Compound, Symmetry, Case, Functional, Remark, Result
rhombohedral YOF, -, "Si on the O site, with the pure elements as reservoirs", rev-vdW-DF2 with HSE06 band edges, an unsure finite-size correction; not checked against measurements, formation energy for E_F in the middle of the band gap 8.78 eV; most stable charge state with the Fermi level at midgap 6 e
rhombohedral LiNbO3, R3c, "Ti on the Nb site, with the pure elements as reservoirs", rev-vdW-DF2 with HSE06 band edges, not checked against measurements, formation energy for E_F in the middle of the band gap 0.29 eV; most stable charge state with the Fermi level at midgap -1 e
3R-MoS2, -, "interstitial P, with the pure elements as reservoirs", rev-vdW-DF2 with HSE06 band edges, a lower state may be missing; not checked against measurements, formation energy for E_F in the middle of the band gap 2.67 eV; most stable charge state with the Fermi level at midgap -1 e
cubic BAs, F-43m, "W on B's site, with the pure elements as reservoirs", r2SCAN with HSE06 band edges, not checked against measurements, formation energy for E_F in the middle of the band gap 5.62 eV; most stable charge state with the Fermi level at midgap 0.00 e
ferroelectric orthorhombic ZrO2, -, "P on the Zr site, with the pure elements as reservoirs", r2SCAN with HSE06 band edges, not checked against measurements, formation energy for E_F in the middle of the band gap 6.40 eV; most stable charge state with the Fermi level at midgap 1 e
Cu2O, Pn-3m, "Ru on Cu's site, with the pure elements as reservoirs", rev-vdW-DF2 with HSE06 band edges, not checked against measurements, formation energy for E_F in the middle of the band gap 2.37 eV; most stable charge state with the Fermi level at midgap 0.00 e
zircon-type ZrSiO4, -, "interstitial Cu, with the pure elements as reservoirs", hybrid DFT (HSE06), a lower state may be missing; not checked against measurements, formation energy for E_F in the middle of the band gap 2.65 eV; most stable charge state with the Fermi level at midgap 1 e; energy of formation for net charge +3 with the electron chemical potential at the VBM -2.85 eV; energy of formation for net charge +2 with the electron chemical potential at the VBM -2.72 eV; energy of formation for net charge +1 with the electron chemical potential at the VBM -0.58 eV; energy of formation for net charge -1 with the electron chemical potential at the VBM 10.83 eV
tetragonal BaTiO3, P4mm, "interstitial P, with the pure elements as reservoirs", r2SCAN with HSE06 band edges, the perfect host is probably unstable at 0 K; a lower state may be missing; an unsure finite-size correction; not checked against measurements, formation energy for E_F in the middle of the band gap 0.34 eV; most stable charge state with the Fermi level at midgap 5 e